DFT results

LiCuSb [#186] by r²SCAN => ratio of the second-largest to the largest principal plasma energy 0.80
InTe [#216] by r²SCAN+rVV10 => ratio of the second-largest to the largest principal plasma energy 1
Li2Sb [#189] by r²SCAN => ratio of the second-largest to the largest principal plasma energy 0.09
AcB6 [#191] by r²SCAN => ratio of the second-largest to the largest principal plasma energy 0.56
WBeB [#194], wavelength: 633, thickness: 10 by GGA-PBEsol => ratio of the second-largest to the largest principal plasma energy 0.92, optical reflectivity at a wavelength of 633 nm 60 %, quasi-static Q_LSPR (−ε1/ε2) at 633 nm 0.08, L* colour parameter 81, CIELAB a* -4, yellowness (b*) 12
SrPd2As2 [#139] by r²SCAN => ratio of the second-largest to the largest principal plasma energy 0.77
zinc-blende InSb [#216] by r²SCAN (remark: only rough, in a semimetal) => ratio of the second-largest to the largest principal plasma energy 1
TaO2 [#141] by r²SCAN+rVV10 => ratio of the second-largest to the largest principal plasma energy 1
Li2AuIn [F-43m] by r²SCAN => ratio of the second-largest to the largest principal plasma energy 1
Ca2HgN [#164] by r²SCAN+rVV10 => ratio of the second-largest to the largest principal plasma energy 1
ThPt2 [#139] by r²SCAN => ratio of the second-largest to the largest principal plasma energy 1
NaCdSb [#216] by r²SCAN (remark: only rough, in a semimetal) => ratio of the second-largest to the largest principal plasma energy 1